| compound | case | theory | remark | Arrhenius activation energy at 250 °C, relative to the adsorbed state [eV] | log10 of the surface reaction rate constant relative to the adsorbed state, k in s⁻¹, T = 250 °C | base-10 logarithm of the reactive sticking coefficient, 250 °C |
|---|---|---|---|---|---|---|
| pristine (100) surface of TiN | reaction [C4H9S]* + AlH3(NMe3) → H* + [C4H9S]AlH2(NMe3) (AlH3(NMe3) = trihydrido(trimethylamine)aluminium) at a full inhibitor layer of butanethiol (bound by BuSH → C4H9S* + ½ H2; 5.6 per nm²), supercell area 1.78 nm², p_gas = 10 Pa | transition-state theory on rev-vdW-DF2//r2SCAN+rVV10 | not checked against measurements; a higher saddle may lie on the way; from a constrained structure, not a true saddle; the reference layer relaxed to a lower form; the top is only an upper limit; the top may be a constrained point on the way into the layer; with estimated vibrations | 2.04 | -7.2 | -22.1 |